β-As2Te3 (R-3m), +1.6% biaxial strain in the (0001) plane / BEEF-vdW / lowest optical phonon frequency at Γ (imaginary shown as negative): -58.29 cm-1
Ti4CoAg (P4/mmm) / LDA / total magnetic moment per atom: 0.0 Bohr magnetons per atom
CsTaO3 (Pm-3m) / r²SCAN / atomic volume: 14 Å^3/atom
YNiP2 (I-4m2) / SevenNet-0 (machine-learned potential) / lowest optical phonon frequency at Γ (imaginary shown as negative): 132.4 cm-1
Sc4PdNi2Cu (R-3m), +0.5% biaxial strain in the (10-10) plane / MACE-MPA-0 (machine-learned potential) (remark: without LO-TO splitting) / top zone-centre optical mode: 206 cm-1
SrO (P6_3/mmc) / r²SCAN / unit cell dimension a: 3.547 Å / lattice constant c: 6.209 Å / crystallographic density Dx: 5.086 g/cc / average nearest-neighbor distance ⟨dNN⟩: 2.570 Å / mean bond length at the Sr site for 6-fold coordination: 2.570 Å [observed: SrO (rock-salt, Fm-3m): density = 5.1 g/cm³]
Sr2Au2NiO2Se2 (I4/mmm) / MS-PBEl (remark: doubtful) / atomic volume: 18 Å^3/atom
RbAlPH (P6_3mc), ε_biax = +1.5% in the (0001) plane / HSE06 / unit cell dimension a: 4.029 Å / lattice constant c: 12.65 Å / crystallographic density Dx: 2.697 g/cc / average nearest-neighbor distance ⟨dNN⟩: 2.116 Å / shortest Al–neighbor distance in the first coordination shell: 1.658 Å / longest center-to-vertex distance in the Al coordination polyhedron: 1.658 Å
CaCuTeF (P4/nmm), -0.75% biaxial strain in the (001) plane / SevenNet-0 (machine-learned potential) / lowest optical phonon frequency at Γ (imaginary shown as negative): 32.82 cm-1
Ga4SnSb2Te (I-42m) / HSE06 / atomic volume: 30 Å^3/atom
YAlSi2 (P-3m1) / HSE06 (remark: doubtful) / average DOS within approximately ±0.2 eV of the Fermi level: 0.275 states/eV per atom
TiPd7 (I4/mmm), +2.4% biaxial strain in the (100) plane / GGA-PBEsol (remark: without LO-TO splitting) / top zone-centre optical mode: 220 cm-1